Calculated properties

In experiments on RhSi (cubic, P213), the density is 8.513 g/cm³. Within r²SCAN, hexagonal rhodium silicide (RhSi) (P$\bar{6}$2m, no. 189) is found to have a density of 7.10 g/cm³, a cohesive energy E$_{c}$ of 5.70 eV/atom and a total density of states (TDOS) at E$_{F}$ of 0.26 per eV per atom.
cubic LiAg$_{2}$Ge (Fm$\bar{3}$m, no. 225) was studied in linear response in PBEsol, where its EPC constant λ equals 0.43.
Within PBE, rock-salt NbC (Fm-3m) is found to have a magnetic moment of 0.00 μ_B/atom.
hexagonal Sr$_{4}$NiPdCu$_{2}$ (P$\bar{6}$m2, no. 187) was studied in isotropic Eliashberg theory in r²SCAN, where its T$_{c}$ (iso. Eliashberg, r2SCAN) equals 0.0 K.
Within r²SCAN+rVV10, from the optical spectrum, tetragonal TlPbTe$_{2}$F$_{2}$ (P4mm, no. 99) is found to have a plasma frequency of the Drude term of 5.67 eV.
Within an independent-particle absorption spectrum (r²SCAN, shifted to HSE06's gap), rhombohedral Mg$_{3}$MoO$_{6}$ (R3, no. 146) (gap: HSE06, wavelength: 589, thickness: 500) is found to have a constringence of 15.3.
Experiment gives ThC (Fm-3m) a formation enthalpy of -125.6 kJ/mol (298 K). rock-salt thorium monocarbide was studied in r²SCAN, where its formation enthalpy equals -0.41 eV/atom.
Within r²SCAN+rVV10, rhombohedral Ca$_{2}$ThP$_{2}$Br$_{2}$ (R$\bar{3}$m, no. 166) is found to have a formation enthalpy of -1.91 eV/atom.
hexagonal Ti$_{2}$Sn (P6$_{3}$/mmc, no. 194) was studied in r²SCAN, where its density equals 6.52 g/cm³, its signed distance to the hull of all other phases (positive above) equals 14 meV atom⁻¹ and its cohesive energy E$_{c}$ equals 4.58 eV/atom.
Within r²SCAN, cubic NaBaIrH$_{6}$ (F$\bar{4}$3m, no. 216) (remark: without LO-TO splitting) is found to have a top zone-centre optical mode of 2039 1/cm.
Ruddlesden–Popper Nd$_{2}$Ti$_{2}$O$_{5}$S$_{2}$ was studied in HSE06, where its density equals 5.14 g/cm³.
Within at 0 K, r²SCAN, hexagonal lithium iodate is found to have a largest clamped electro-optic coefficient of 8.27 pm/V, a clamped n³r along the optimal direction of 49.3 pm/V and a highest ratio of constant-strain n³r to relative permittivity along the field of 7.28 pm/V.